Crystal  Space group  Case  Method  Remark  Highest phonon wavenumber at q = 0 (without LO–TO splitting) [cm-1]
vanadium silicide (V5Si)  Cmmm  at a pressure of 4.5 GPa  DFT-HSE06  without LO-TO splitting  425
CdNiSnSe4  I-4  -  MACE-MPA-0 (machine-learned potential)  not the ground state; without LO-TO splitting  214
Sr-Ru-Ga compound Sr2RuGa  R3m  -  HSEsol  without LO-TO splitting  254
Mg2Sc2MoWO8  C2/m  under uniaxial strain of +1.5% in the [010] direction  DFT-PBEsol  not the ground state; without LO-TO splitting  660
BaCu2GeSe4  I222  biaxially strained by -1.5% in the (001) plane  DFT-r2SCAN  without LO-TO splitting  283
In5NSb4  I-4  -  DFT-PBEsol  without LO-TO splitting  457
Ta3Ru4Cu  Pmmm  +4.5% uniaxial strain along [001], other dimensions held  MACE-MPA-0 (machine-learned potential)  without LO-TO splitting  205
InAl3N3As  Pm  -  DFT-PBEsol  without LO-TO splitting  695
PbGe3Si  Imm2  -  DFT-PBEsol  without LO-TO splitting  417
Ta-Rh compound Ta3Rh5  Cmmm  biaxially strained by +1.6% in the (001) plane  DFT-HSE06  without LO-TO splitting  210
Ca2AsPS6  R3  biaxially strained by +0.5% in the (0001) plane  r2SCAN+D3(BJ)  without LO-TO splitting  571
magnesium cadmium mercury telluride (MgCd2HgTe4)  Pm  at a pressure of 4 GPa  PET-OMat-S (machine-learned potential)  without LO-TO splitting  274
W3Te4  P63/m  +3% uniaxial strain along [1-100]  DFT-r2SCAN  without LO-TO splitting  211
PdAu7  Fm-3m  -  DFT-PBEsol  without LO-TO splitting  168
silver indium antimonide (Ag2In2Sb)  P-3m1  -  MACE-MPA-0 (machine-learned potential)  without LO-TO splitting  113
palladium tungsten phosphide (PdWP2)  P63/mmc  -  DFT-HSE06  without LO-TO splitting  413